First-principles data

compound  space group  theory  mean atomic volume [Å³/atom]
PbY2Br2  R-3m, No. 166  r²SCAN+rVV10  31.3
K5Na3Br8  R-3m, No. 166  r²SCAN+rVV10  31.4
LaPt3As  P4/nmm, No. 129  r2SCAN  19.3
Pt4Zn3Ga  I4/mmm  r2SCAN  14.3